Calculated properties

With r2SCAN, we obtain for trigonal B2NP [P3m1] a CBM effective mass of 0.41 mₑ. Calculations on monoclinic Mg2Ge2PBiAs2 [C2] with PBEsol yield a CBM effective mass of 0.05 mₑ. With optB88-vdW, we obtain for monoclinic Cs3KRb2Au3Cl3 [Cm] a CBM effective mass of 0.44 mₑ. Calculations on orthorhombic K2MgBrClI2 [Immm] with r2SCAN+D4 yield a CBM effective mass of 0.44 mₑ.